Crystal, Symmetry, System, experiment, Functional, Remark, Result
BaBi2O6, P-31m, -, -, DFT-r2SCAN, -, r2SCAN electronic dielectric constant 3.97
monoclinic Ca2CdTeO6, No. 14, -, -, r2SCANh, -, net magnetic moment μ 0.00 Bohr magnetons per atom
CsZnAlF6, Imma, -, -, DFT-PBE, -, volume per atom 15.2 A^3/atom
tetragonal Ho5O5BrCl4, No. 130, -, -, DFT-HSE06, 4f levels left out, theoretical bandgap energy 6.14 eV
cubic Zr3Pt2Be, No. 227, -, -, DFT-r2SCAN, -, theoretical bandgap energy 0.00 eV
orthorhombic LaIrGa, No. 62, -, -, DFT-r2SCAN, -, net magnetic moment μ 0.00 Bohr magnetons per atom
Pb2OF2, Pnma, "gap: HSE06, wavelength: 589, thickness: 500", -, "HSE06, changed by as much as spin-orbit coupling changes PBE's", -, theoretical E_gap with SO coupling 3.72 eV
rhombohedral Co9Ga8Ge2, No. 166, -, -, DFT-r2SCAN, -, shear modulus of elasticity 88 GPa; modulus of elasticity in tension 227 GPa
ReB2-type manganese diboride, -, -, MnB2 (P6/mmm): formation enthalpy = -94.14 kJ/mol (298 K), DFT-PBEsol, -, ΔHf -0.40 eV/atom
tetragonal SmCd3, No. 139, -, -, DFT-r2SCAN, -, volume per atom 24.0 A^3/atom
tetragonal KLiS, No. 129, -, -, DFT-HSE06, -, theoretical smallest valence-to-conduction band separation at the same k-point 4.30 eV
BaZnSb, P-62m, -, -, DFT-r2SCAN, -, crystal density 5.70 g/cc; E_compound − E_competing phases 286 meV atom⁻¹; energy of cohesion 2.65 eV/atom; Fermi-level density of states 0.39 per eV per atom
Ti3Pt, Pm-3n, -, -, DFT-PBE, -, ΔHf -0.65 eV/atom
cubic SrHfF6, No. 225, -, -, DFT-HSE06, -, theoretical smallest valence-to-conduction band separation at the same k-point 9.28 eV
PbF3, R-3, -, -, r2SCAN+rVV10, -, crystal density 6.47 g/cc; energy of cohesion 3.74 eV/atom
hexagonal BaAg4Cd, No. 187, -, -, DFT-r2SCAN, -, net magnetic moment μ 0.00 Bohr magnetons per atom
orthorhombic Rh4TlAs3, No. 44, -, -, DFT-r2SCAN, -, net magnetic moment μ 0.00 Bohr magnetons per atom
orthorhombic LaYTe3, No. 63, -, -, BEEF-vdW, -, theoretical bandgap energy 0.23 eV
LiMo3Te3, P63/m, -, -, DFT-r2SCAN, -, ΔHf -0.45 eV/atom
PbGeTe3, P21/c, -, -, r2SCAN+rVV10, -, theoretical bandgap energy 0.22 eV
tetragonal mercury indium selenide (HgIn2Se4), No. 82, -, -, DFT-r2SCAN, -, ΔHf -0.60 eV/atom
CaAl2S4, I-4, -, -, DFT-PBE, -, ΔHf -1.38 eV/atom
tetragonal CeRuP, No. 109, -, -, DFT-r2SCAN, -, net magnetic moment μ 0.00 Bohr magnetons per atom
rhombohedral CaVS2, No. 166, -, -, DFT-r2SCAN, -, crystal density 3.37 g/cc; E_compound − E_competing phases 70 meV atom⁻¹; energy of cohesion 4.99 eV/atom
orthorhombic TaReB3, No. 63, -, -, DFT-PBE, -, shear modulus of elasticity 192 GPa; modulus of elasticity in tension 479 GPa
orthorhombic BaFeO2F, No. 20, -, -, DFT-PBE, -, theoretical smallest valence-to-conduction band separation at the same k-point 1.69 eV
hexagonal BaIn2, No. 194, -, -, DFT-r2SCAN, -, crystal density 6.12 g/cc; E_compound − E_competing phases 18 meV atom⁻¹; energy of cohesion 2.92 eV/atom; Fermi-level density of states 0.04 per eV per atom
LiPt3O4, P-43n, no spin, -, DFT-r2SCAN, -, crystal density 12.20 g/cc; energy of cohesion 4.68 eV/atom; Fermi-level density of states 0.101 per eV per atom
CaSnBr4, P21/m, -, -, r2SCAN+rVV10, -, net magnetic moment μ 0.00 Bohr magnetons per atom
Rb3Mo2Cl9, P63/mmc, -, -, r2SCAN+rVV10, -, maximum local magnetic moment 1.65 Bohr magnetons; μ_0M_s 0.00 T
rhombohedral NaAcS2, No. 166, -, -, DFT-HSE06, -, theoretical bandgap energy 3.69 eV
tetragonal CsAgSe, No. 139, -, -, DFT-HSE06, -, net magnetic moment μ 0.00 Bohr magnetons per atom